First-principles data

crystal; case; theory; smallest Cl–Ta–N valence angle [°]; largest chlorine–tantalum–nitrogen bond angle [°]; θ(N–Ta–N) [°]
gaseous TaCl4(Me-amd)⁺; doublet, cation of: tetrachloro(N,N'-dimethylacetamidinato)tantalum; ωB97X-D3(BJ); 81; 152; 56